crystal	system	method	remark	formation energy at charge -1 [eV]
interstitial oxygen in amorphous indium gallium zinc oxide (In:Ga:Zn = 2:1:2)	at a site where it rests at charge 0 as a peroxide ion, with O bonded to Ga at 1.97 Å, In at 2.24 Å, and O bonded to Zn at 1.98 Å, Zn at 2.00 Å, Zn at 2.43 Å, Fermi level at the conduction band minimum, against ½O2	HISS	a learned potential made the glass; not checked against measurements, and a related check on crystals missed; a single hole may be bound too weakly; one site in one model; includes a lasting rearrangement of the glass	-0.01